We ran r2SCAN on BaCaMn4Sb4 in Pm (remark: doubtful: it relaxed to a cell whose proportions differ from the given one's by over 8%) and found that its formation energy per atom is -0.53 eV/atom.
We ran HSE06 on LaVS4 in I41/a and found that its formation energy per atom is -1.34 eV/atom.
We ran HSE06 on GaK2H5 in No. 123 and found that its formation energy per atom is -0.12 eV/atom.
When Ir6MoNb in No. 187 is calculated with r2SCAN, the formation energy per atom is -0.53 eV/atom.
We ran r2SCAN on CuSi in No. 71 and found that its formation energy per atom is 0.08 eV/atom.
We ran MS2 on CaIn2GeCl6 in R3 (remark: doubtful: it includes the strain energy of another functional's geometry) and found that its formation energy per atom is -1.29 eV/atom.
When ordered ScSb2O4Br0.5Cl0.5 in No. 139 is calculated with r2SCAN, the formation energy per atom is -2.16 eV/atom.
When Pt2CaGeSi in No. 129 is calculated with HSE06, the formation energy per atom is -0.95 eV/atom.
When Al2InBP4 in No. 8 is calculated with LAK (remark: doubtful: it includes the strain energy of another functional's geometry), the formation energy per atom is -0.34 eV/atom.
When Al3BN2P2 in No. 156 is calculated with LDA (remark: doubtful: it includes the strain energy of another functional's geometry), the formation energy per atom is -0.91 eV/atom.
We ran HSE06 on GaCdSbSe in No. 160 (remark: doubtful: it includes the strain energy of another functional's geometry) and found that its formation energy per atom is -0.49 eV/atom.
We ran PBEsol on B1 indium monoselenide and found that its formation energy per atom is -0.44 eV/atom. In experiments on InSe (phase not stated), the formation enthalpy is -28.2 kcal/mol (298 K, combustion calorimetry).
When TiMo2N in No. 194 is calculated with PBEsol, the formation energy per atom is -0.23 eV/atom.
When Ti2WRu3Si3 in Amm2 is calculated with OFR2 (remark: doubtful: it includes the strain energy of another functional's geometry), the formation energy per atom is -0.62 eV/atom.
When Mn7MgS4Se4 in No. 156 is calculated with r2SCAN (remark: not the ground state), the formation energy per atom is -1.04 eV/atom.
We ran r2SCAN on TaPbNO2 in No. 74 and found that its formation energy per atom is -1.81 eV/atom.
We ran PBEsol on O3-NaNiO2 in R-3m and found that its formation energy per atom is -1.18 eV/atom.
When V2TiSSe5 in No. 156 is calculated with SCAN+rVV10 (remark: doubtful: it includes the strain energy of another functional's geometry), the formation energy per atom is -0.99 eV/atom.
We ran HSE06 on InPd6Sb in No. 123 (remark: doubtful: it includes the strain energy of another functional's geometry) and found that its formation energy per atom is -0.63 eV/atom.
When mitrofanovite Pt3Te4 in No. 166 is calculated with LDA (remark: doubtful: it includes the strain energy of another functional's geometry), the formation energy per atom is -0.39 eV/atom.
We ran rev-vdW-DF2 on BiPd6Ta in No. 123 and found that its formation energy per atom is -0.29 eV/atom.
When SnCd2SSe2 in No. 164 is calculated with r2SCAN, the formation energy per atom is -0.57 eV/atom.
When CrTi3B4 in No. 166 is calculated with SCAN (remark: doubtful: it includes the strain energy of another functional's geometry), the formation energy per atom is -0.34 eV/atom.
We ran rev-vdW-DF2 on ZrSHCl in No. 160 and found that its formation energy per atom is -1.54 eV/atom.